Ga₃Al₂BAs₆ in P3m1, neutral Fᵢ center, 48-atom simulation cell by DFT-PBEsol (remark: doubtful) -> net spin moment of the cell 0.111 μB, largest spin moment on one atom 0.032 μB
TiS in P-6m2, Br_{S} center, 1 out of 18 by DFT-HSE06 (remark: doubtful: it includes the strain energy of another functional's geometry) -> substitution energy 2.60 eV
Pt7Cu in Fm-3m, Hf substituting for Pt (next to 12 Pt), 1 in 28 by TASK -> density of states within about 0.4 eV of the Fermi level 0.966 states/eV per atom
Rh₅Pt in P-62m, neutral V_{Rh} center (next to 2 Pt and 10 Rh), 36-atom simulation cell by DFT-r2SCAN -> density of states within about 0.4 eV of the Fermi level 1.675 states/eV per atom
PtCu₆ in R-3 by DFT-PBEsol (remark: without LO-TO splitting) -> top optical phonon 234 cm⁻¹
BaW₂O₆ in C2/m, Mn_{W} center, 1 out of 8 by DFT-HSE06 -> calculated widest gap near the Fermi level 1.952 eV, calculated gap between filled and empty levels 1.952 eV, net spin moment of the cell 5 μB, largest spin moment on one atom 4.526 μB
SnPt₂STe₃Se₂ in Cm by MS1 (remark: doubtful: it includes the strain energy of another functional's geometry) -> energy of mixing from SnPt2SSe5 and SnPt2STe5 in the Cm structure 33.26 meV/atom
La₄Sn₂O(100) surface in I4/mmm, 9.6 Å thick by DFT-r2SCAN -> calculated band gap 0.00 eV
Pd3CuIn2 in P4/mmm, (101) surface, 9.2 Å film by mBEEF -> density of states within about 0.2 eV of the Fermi level 0.414 states/eV per atom
SrCaZn₂Sn₂ in P3m1, Sc_{Sr} center, 1 out of 4 by DFT-PBEsol -> substitution energy 0.66 eV
Zr₂ZnAl(010) surface in Amm2, 10.1 Å thick by DFT-HSE06 -> work function 3.27 eV
W₃S₄Te₂ in Cm, sheet, 2 monolayers by HLE16 (remark: doubtful) -> ionization potential 4.41 eV
AuIn₈(100) surface in I4/mmm, 9.8 Å thick by DFT-r2SCAN (remark: doubtful: the cells may differ in a second way, such as a distortion that only some of them made, so their differences needn't come from the stated change) -> surface energy 0.34 J/m²
W2IrPt in P4/mmm by r2SCAN+rVV10+SOC -> volume 14.9 Å³ per atom
ScAuAg, (110) film, thickness ≈ 7 Å by DFT-HSE06 -> calculated band gap 0.00 eV
Y₃Se₂ in R-3m by DFT-r2SCAN -> volume 26.7 Å³ per atom
In₂GaPAs₂ in P3m1, Pb_{In} center (site 3 of 4), 1 out of 12 by DFT-r2SCAN -> lattice constant a 4.195 Å, mean distance from the doped site to its 4 nearest neighbours 2.678 Å, change in volume per atom 1.535 %
Na₂Li₂SrP₂(11-20) surface in R-3m, 11.1 Å thick by DFT-r2SCAN -> calculated band gap 1.32 eV
V₁₁Ir in C2/m, neutral Va_{V} center (site 4 of 5), 24-atom simulation cell by SOGGA -> density of states within about 0.4 eV of the Fermi level 1.303 states/eV per atom
Ti₂CrIr₂CoGa₂ in P-4m2, vanadium atom occupying a Cr lattice site, 1 out of 4 by DFT-r2SCAN -> substitution energy -0.84 eV
FrNaH₂ in P4/nmm, neutral V_{H} center (4-fold site), 32-atom simulation cell by r2SCAN+rVV10 -> net spin moment of the cell 1 μB, largest spin moment on one atom 0.016 μB
AgInGeO₄ in I-4 by DFT-r2SCAN -> energy of formation -1.39 eV per atom
SnSi₃C₂Ge₂ in Pm, neutral V_{Si} center (site 3 of 6), supercell size: 32 atoms, reference: pure elements by DFT-HSE06 (remark: doubtful: it includes the strain energy of another functional's geometry) -> defect formation energy 1.04 eV
MgScPt₄Si₂ in Amm2, Pd_{Pt} center (site 2 of 2), 1 out of 12 by DFT-PBEsol -> density of states within about 0.4 eV of the Fermi level 0.305 states/eV per atom
CaSc₂Pt₃ in P4/mmm, Ni_{Pt} center (14-fold site), 1 out of 12 by PET-OMat-S (machine-learned potential) -> substitution energy 1.44 eV
Cu2CdSiS3Se in Cm by DFT-PBEsol -> transverse speed of sound in a polycrystal 2.490 km/s, elastic Debye temperature 309.7 K
VSiO₃(001) surface in C2/c, 7.4 Å thick by r2SCAN+D3(BJ)-ATM (remark: not the ground state) -> electron affinity 4.07 eV
In₃AlO₆(11-20) surface in P-6m2, 5.1 Å thick by HISS -> calculated band gap 3.33 eV
Sc₃GeTe₂(001) surface in Fddd, 6.0 Å thick by DFT-r2SCAN -> mean distance to the nearest neighbour 2.786 Å, distance between the film's outermost nuclei 4.236 Å, shortest distance between two atoms 2.677 Å
Sr₃Ag₈In₃ in C2/m, Zn_{In} center (next to 6 Ag and 2 In), 1 out of 6 by DFT-HSE06 -> density of states within about 0.4 eV of the Fermi level 0.382 states/eV per atom
Rb₂PdO₂ in Cmc2₁ by DFT (LDA) -> calculated widest gap near the Fermi level 1.161 eV, calculated gap between filled and empty levels 1.161 eV
Ti₇Ni₆(10-11) surface in R-3m, 4.1 Å thick by HISS (remark: doubtful: it includes the strain energy of another functional's geometry) -> surface energy 2.43 J/m²